DFT results

| Crystal | Symmetry | System | Method | Result |
|---|---|---|---|---|
| Nb1 S8 W3 | P-6m2, No. 187 | -1.5% equibiaxial strain in (0001) | PBE+D3(BJ) | a 3.140 Å; unit cell dimension c 24.18 Å; density 7.243 g/cc; mean distance to the closest neighbouring atom 2.411 Å; shortest center-to-vertex distance in the W coordination polyhedron 2.404 Å; longest center-to-vertex distance in the W coordination polyhedron 2.404 Å |
| ordered Sn0.5Ge0.5O | P4/nmm, No. 129 | - | rVV10 | a 3.777 Å; unit cell dimension c 9.486 Å; density 5.481 g/cc; mean distance to the closest neighbouring atom 2.166 Å |
| Al1 Co1 Cu1 | Pm, No. 6 | at 5 GPa | DFT (PBE) | a 4.707 Å; b 4.852 Å; unit cell dimension c 6.352 Å; density 6.915 g/cc; mean distance to the closest neighbouring atom 2.375 Å; shortest center-to-vertex distance in the Al coordination polyhedron 2.321 Å |
| Bi4 La3 Ni3 | I-43d, No. 220 | - | DFT (PBE) | a 9.975 Å |